Calculated properties

compound & symmetry & theory & result \\
\hline
Zr6ZnAs2 & P-62m & DFT-r2SCAN & ⟨ε_2^inter⟩ (800–2500 nm) 27 \\
triclinic Ba2LaGaSe5 & P-1, #2 & r2SCAN+rVV10 & hole effective mass at 9 degrees from the direction perpendicular to the ab plane 0.40 m0; effective mass of holes at 15° to the ac-plane normal 2.7 m0; m_h at 8° to [100] 3.2 m0 \\
hexagonal Nd3CuSiS7 & P63, #173 & DFT-r2SCAN & bulk modulus divided by modulus of rigidity 1.89; compressional wave velocity 5.06 km/s; S-wave velocity V_S 2.82 km/s; v_m 3.13 km/s; Θ_D 335 K; κ_L,min 0.77 W/(m K) \\
tetragonal Hf2NiZnN & P4/nmm, #129 & DFT-r2SCAN & ⟨q_Bader⟩(Hf) 1.73 e; ⟨q_Bader⟩(Ni) -1.40 e; ⟨q_Bader⟩(Zn) -0.05 e; ⟨q_Bader⟩(N) -2.00 e \\